First-principles data

compound  space group  functional  L* value  a*  CIELAB b*  chroma C*
Nb4VB6  Cmmm  r2SCAN  77  1  3  3
BaLa2Zn3  P4/mmm  r2SCAN  83  -4  1  4
AgTe3  I4/mmm  r2SCAN+rVV10  89  0.00  -2  2
Rh2GeSb  Pmc21  r2SCAN  78  -1  4  4
ZrTaC2  R-3m  r2SCAN  58  5  -10  11
YNi4Si  Cmmm  r2SCAN  82  0.00  7  7
Lu2FeB6  Pbam  r2SCAN  74  1  1  2
ZrCr2Al4  I4/mmm  r2SCAN  74  7  -4  8